We ran r2SCAN-D4//ωB97X-D3(BJ) on the loss of Br⁻ from SbFBr2 on gas-phase electron attachment to leave neutral SbFBr (remark: not checked against measurements) and found that its thermochemical threshold energy at 0 K is -0.37 eV.
When dissociative electron attachment to gas-phase NbOF3 yielding NbF3⁻ + O is calculated with PBE0-D3(BJ)//ωB97X-D3(BJ) (remark: not checked against measurements; a ground state's spin is unsure), the thermochemical threshold energy at 0 K is 6.64 eV.
We ran ωB97M-V//ωB97X-D3(BJ) on the gas-phase dissociative ionization e⁻ + RuI2(CO) → RuI2⁺ + CO + 2 e⁻ (remark: not checked against measurements; a ground state's spin is unsure) and found that its thermochemical threshold energy at 0 K is 10.46 eV.
When the gas-phase dissociative electron attachment e⁻ + CuCl(py) → Cu(py)⁻ (as loosely held pieces) + Cl (py: pyridine) is calculated with B2GP-PLYP-D3(BJ)//ωB97X-D3(BJ) (remark: not checked against measurements), the thermochemical threshold energy at 0 K is 4.27 eV.
We ran r2SCAN-D4//ωB97X-D3(BJ) on O-atom loss on electron ionization of gaseous MnO2F (products: MnOF⁺ + O + 2 e⁻) (remark: not checked against measurements; a ground state's spin is unsure) and found that its thermochemical threshold energy at 0 K is 14.63 eV.
When the gas-phase ion-pair formation e⁻ + SiH3(NH2) → SiH2(NH2)⁺ + H⁻ + e⁻ is calculated with CCSD(T)//ωB97X-D3(BJ) (remark: not checked against measurements), the thermochemical threshold energy at 0 K is 9.80 eV.
We ran PBE0-D3(BJ)//ωB97X-D3(BJ) on the gas-phase ion-pair formation e⁻ + IrMeCl2 → IrCl2⁻ + CH3⁺ + e⁻ (remark: not checked against measurements) and found that its thermochemical threshold energy at 0 K is 9.43 eV.
We ran ωB97M-V//ωB97X-D3(BJ) on the gas-phase dissociative electron attachment e⁻ + Sc(vinyl)Cl2 → ScCl2 + C2H3⁻ (remark: not checked against measurements; unsure, as CCSD(T) disagrees) and found that its thermochemical threshold energy at 0 K is 2.81 eV.
We ran PBE0-D3(BJ)//ωB97X-D3(BJ) on the gas-phase ion-pair formation e⁻ + GeMe(NH2) → Ge(NH2)⁺ + CH3⁻ + e⁻ (remark: not checked against measurements) and found that its thermochemical threshold energy at 0 K is 9.64 eV.
When the gas-phase ion-pair formation e⁻ + LaI3 → LaI2⁺ + I⁻ + e⁻ is calculated with CCSD(T)//ωB97X-D3(BJ) (remark: not checked against measurements), the thermochemical threshold energy at 0 K is 6.84 eV.
When F-atom loss on electron ionization of gaseous CF3CH2OCF2CHF2 (products: CHF2CFOCH2CF3⁺ + F + 2 e⁻) (parent molecule: 1,1,2,2-tetrafluoroethyl 2,2,2-trifluoroethyl ether) is calculated with B2GP-PLYP-D3(BJ)//ωB97X-D3(BJ) (remark: this method's mean absolute error is over its lab check's limit), the thermochemical threshold energy at 0 K is 12.70 eV.
When the dissociative (e,2e) reaction of gas-phase MoSCl2 leading to neutral MoCl2 and the S⁺ ion is calculated with ωB97M-V//ωB97X-D3(BJ) (remark: not checked against measurements), the thermochemical threshold energy at 0 K is 14.79 eV.
When the gas-phase dissociative electron attachment e⁻ + EtOH → CH3CHOH + H⁻ (parent molecule: ethanol) is calculated with B2GP-PLYP-D3(BJ)//ωB97X-D3(BJ) (remark: not checked against measurements), the thermochemical threshold energy at 0 K is 3.40 eV.
We ran CCSD(T)//ωB97X-D3(BJ) on the gas-phase dissociative electron attachment e⁻ + ScCl2(NHMe) → ScCl2 + NHMe⁻ (remark: not checked against measurements) and found that its thermochemical threshold energy at 0 K is 4.05 eV.
We ran r2SCAN-D4//ωB97X-D3(BJ) on the gas-phase dissociative electron attachment e⁻ + AsCl2(NHMe) → AsCl(NHMe)⁻ + Cl (remark: not checked against measurements) and found that its thermochemical threshold energy at 0 K is 2.05 eV.
We ran B2GP-PLYP-D3(BJ)//ωB97X-D3(BJ) on dissociative electron ionisation of an isolated Al(NCO)2 molecule into Al(NCO)⁺, neutral NCO and 2 outgoing electrons (remark: not checked against measurements) and found that its thermochemical threshold energy at 0 K is 12.38 eV.